First-principles data

a-GaZnO (Ga:Zn = 2:1), O atom (neighbours Ga at 1.83 Å (which has 5 O), Ga at 1.92 Å (4 O), Zn at 1.99 Å (5 O); 2.48 Å from the defect) at interstitial H (charge -1; as H on metal; nearest metals Ga at 1.7 Å, Ga at 1.8 Å, Zn at 2.7 Å, Zn at 3.0 Å and Ga at 3.1 Å)
functional: LAK ΔSCF on r²SCAN geometries
remark: not checked against measurements; a learned potential made the glass; usually not the lowest form at this charge; without the cell's charged background, about 0.2 eV higher per unit of positive charge
oxygen 1s core-level binding energy minus its mean value in the film without defects: -0.85 eV

amorphous SiO2 between Ru(0001) electrodes with 1.1 more O per nm², O atom (bonded to 1 Si at 1.57 Å and 1 La at 2.19 Å with an angle of 148°; bonded to the added La; 3.7 Å into the amorphous SiO2 from the electrode's outer plane) at La on Si's site (2.8 Å into the amorphous SiO2 from the electrode's outer plane) in a stack
functional: r²SCAN ΔSCF
remark: atoms' shifts narrowly missed their lab check; one small model of the interface; the shift's zero is unsure by a few tenths of an eV
O 1s XPS peak shift toward higher binding energy relative to the mean line of defect-free a-SiO₂ at 3–5.5 Å from the metal: -2.07 eV

a-InGaO (In:Ga = 1:5), O atom (neighbours Ga at 1.89 Å (which has 4 O), Ga at 1.93 Å (5 O), In at 2.25 Å (6 O), Ga at 2.26 Å (5 O)), pristine, quenched model 6
functional: HSE06 ΔSCF on r²SCAN geometries
remark: not checked against measurements; a learned potential made the glass
oxygen 1s core-level binding energy minus its mean value in the film without defects: 0.42 eV

a-InZnO (In:Zn = 2:1), O atom (neighbours In at 2.13 Å (which has 6 O), In at 2.17 Å (6 O), In at 2.17 Å (5 O); 2.62 Å from the defect) at an O vacancy holding two H (charge 0; as two H on metals; the missing O was bonded to 2 In and 2 Zn; nearest metals Zn at 2.1 Å, In at 2.3 Å, In at 2.5 Å, In at 3.0 Å and Zn at 3.3 Å)
functional: r²SCAN ΔSCF
remark: not checked against measurements; a learned potential made the glass; includes a lasting rearrangement of the glass
oxygen 1s core-level binding energy minus its mean value in the film without defects: -0.85 eV